Within HSE06 hybrid DFT, In$_{10}$SnS$_{14}$ (indium tin sulfide) in Pm, no. 6 is found to have a calculated band gap of 1.7 eV. SrRuOsO$_{6}$ (strontium ruthenium osmium oxide) in P312, no. 149 was studied in HSE06 hybrid DFT, where its calculated band gap equals 1.3 eV. Within HSE06 hybrid DFT, CuPd2Se2 in Ibam is found to have a calculated band gap of 0.0 eV. Na$_{4}$CoO$_{3}$ (sodium cobalt oxide) in Cc, no. 9 was studied in HSE06 hybrid DFT, where its calculated band gap equals 2.8 eV. Na$_{2}$In$_{2}$(HPO$_{4}$)$_{4}$·H$_{2}$O in P$\bar{1}$, no. 2 was studied in HSE06 hybrid DFT, where its calculated band gap equals 6.0 eV. Within HSE06 hybrid DFT, H6 Mn1 Na2 Rb1 in P2₁/c, no. 14 is found to have a calculated band gap of 2.6 eV. Lu(OH)$_{2}$Br in Pnma, no. 62 was studied in HSE06 hybrid DFT, where its calculated band gap equals 5.4 eV. Within r2SCAN meta-GGA, the Y-Rh-Ga compound Y$_{4}$Rh$_{4}$Ga in C2/m, no. 12 is found to have a calculated band gap of 0.0 eV. Within HSE06 hybrid DFT, Sr$_{3}$BiO$_{6}$ (strontium bismuth oxide) in P2$_{1}$/c, no. 14 is found to have a calculated band gap of 0.2 eV. YTa$_{2}$CrC$_{4}$ (yttrium tantalum chromium carbide) in Cmcm, no. 63 was studied in r2SCAN meta-GGA, where its calculated band gap equals 0.0 eV. Zr3RuGa3 in C2/m was studied in r2SCAN meta-GGA, where its calculated band gap equals 0.0 eV. InTa$_{3}$O$_{9}$ (indium tantalum oxide) in P2$_{1}$/m, no. 11 was studied in HSE06 hybrid DFT, where its calculated band gap equals 4.5 eV.